Calculated properties

[DFT-PBEsol] tetragonal CoPtSi4 (No. 123): mean density of states in a window of roughly ±0.2 eV centred on E_F = 0.219 states/eV per atom
[AM05] B2 RuTa: mean density of states in a window of roughly ±0.2 eV centred on E_F = 1.482 states/eV per atom, average Fermi velocity = 3.502 10⁵ m/s
[rSCAN] Co3Pt2Ni3 (P-4m2): mean density of states in a window of roughly ±0.2 eV centred on E_F = 0.759 states/eV per atom, spin polarization around the Fermi energy = -60.32 %, maximum atom-resolved spin moment = 2.099 μB
[AM05] GeMn2O2, two-dimensional crystal: mean density of states in a window of roughly ±0.2 eV centred on E_F = 0.525 states/eV per atom, spin polarization around the Fermi energy = 13.02 %, maximum atom-resolved spin moment = 2.789 μB